- MIM structure with a monoclinic HfO2(010) dielectric, TiN(001) electrodes and 7.5 × 10¹⁴ cm⁻² of excess O, Hf atom (bonded to 7 O at 2.01 to 2.30 Å; 3.1 Å from the defect's centre; 3.1 Å into the monoclinic HfO2(010) from the electrode's outer plane) at interstitial H (2.1 Å into the monoclinic HfO2(010) from the electrode's outer plane) in a stack: LAK ΔSCF on r²SCAN geometries (remark: atoms' shifts narrowly missed their lab check; one small model of the interface; the oxide's binding energies are probably too high) shift in Hf 4f core-electron binding energy (CEBE) on going from HfF4 gas (vacuum-level zero) to the solid (Fermi-level zero) -8.56 eV
- Hf0.5Zr0.5O2 (orthorhombic) between TiN(111) contacts, Hf atom (bonded to 1 H at 2.00 Å and 6 O at 2.06 to 2.48 Å; bonded to the added H; 2.7 Å into the orthorhombic Hf0.5Zr0.5O2 from the electrode's outer plane that the polarization points away from) at interstitial H (1.8 Å into the orthorhombic Hf0.5Zr0.5O2 from the electrode's outer plane that the polarization points away from) in a stack: PBEsol ΔSCF on r²SCAN geometries (remark: atoms' shifts narrowly missed their lab check; one small model of the interface; the stack's own moments are left out; a final state screened by an electron from the metal, up to 1 eV under the poorly screened one; the oxide's binding energies are probably too high) shift in Hf 4f core-electron binding energy (CEBE) on going from HfF4 gas (vacuum-level zero) to the solid (Fermi-level zero) -8.76 eV
- monoclinic HfO2(010) between W(110) electrodes with 5.6 more O per nm², Hf atom (bonded to 6 O at 2.02 to 2.34 Å and 1 C at 2.23 Å; bonded to the added C; 3.1 Å into the monoclinic HfO2(010) from the electrode's outer plane) at C on O's site (1.5 Å outside the electrode's outer plane) in a stack: PBEsol ΔSCF on r²SCAN geometries (remark: atoms' shifts narrowly missed their lab check; one small model of the interface; a final state screened by an electron from the metal, up to 1 eV under the poorly screened one; the oxide's binding energies are probably too high) shift in Hf 4f core-electron binding energy (CEBE) on going from HfF4 gas (vacuum-level zero) to the solid (Fermi-level zero) -8.84 eV